Simulation summary

| Crystal | Space group | Case | Theory | Remark | Lowest optical phonon at the zone centre (negative if imaginary) [cm⁻¹] |
|---|---|---|---|---|---|
| W2IrNi | Pmmm | - | PET-OMat-S (machine-learned potential) | - | 86.63 |
| trigonal MgPbSe2 | No. 156 | - | vdW-DF2 | - | 33.67 |
| orthorhombic InB6N7 | No. 42 | - | PET-OMat-S+D3(BJ) (machine-learned potential) | - | -128.1 |
| trigonal GeSSe | No. 156 | - | PET-MAD-S 1.6+D3(BJ) (machine-learned potential) | - | 137.8 |
| monoclinic Ga7BP8 | No. 6 | - | PET-OMAD-S (machine-learned potential) | - | 78.19 |
| cubic SrTiO3 | - | constrained to the BaTiO3 lattice | MACE-MPA-0+D3(BJ) (machine-learned potential) | - | -211.4 |
| rhombohedral Ti3Nb2N5 | No. 166 | - | PBEsol | - | 117.7 |
| rhombohedral CdHfBi2 | No. 166 | - | PET-OMat-S (machine-learned potential) | - | 12.66 |
| tetragonal K2PdF4 | No. 139 | - | MACE-MPA-0 (machine-learned potential) | - | 72.84 |
| hexagonal ReSSe | No. 187 | - | PBE+D3(BJ) | - | 29.51 |
| tetragonal PtH4 | No. 109 | - | PET-OMAD-S (machine-learned potential) | - | 60.70 |
| rhombohedral In2Ga3P5 | No. 160 | - | PBEsol | - | 42.97 |
| GeSiC2 | P-4m2 | - | MACE-MPA-0 (machine-learned potential) | - | 255.6 |
| WC-type WN | - | P = 16 GPa | PET-MAD-S 1.6 (machine-learned potential) | - | 462.1 |
| Fe3Co2Ni7 | Pmmm | - | EAM (force field) | - | 106.7 |
| rhombohedral HgZnSe2 | No. 160 | - | Stillinger-Weber (force field) | - | 56.38 |
| cubic InB3As4 | No. 215 | - | r2SCAN | - | 85.24 |
| SrGa2 | P6/mmm | -0.8% uniaxial strain along [1-100] | r2SCAN | - | 82.06 |
| cubic Co3NiFe4 | No. 229 | - | MACE-MPA-0 (machine-learned potential) | - | 116.4 |
| matlockite (PbFCl) | P4/nmm | -2.25% biaxial strain in the (001) plane, other dimensions held | LDA | - | 59.35 |
| orthorhombic MoZrN2 | No. 58 | - | PET-MAD-S 1.6 (machine-learned potential) | - | 63.41 |
| Mn2SiO4 | I-42m | - | PET-OMat-S (machine-learned potential) | not the ground state | 146.9 |
| trigonal PbZnSeTe | No. 156 | - | PBE | - | 24.76 |
| rhombohedral ScLuAlInO6 | No. 146 | - | SevenNet-0 (machine-learned potential) | - | 105.3 |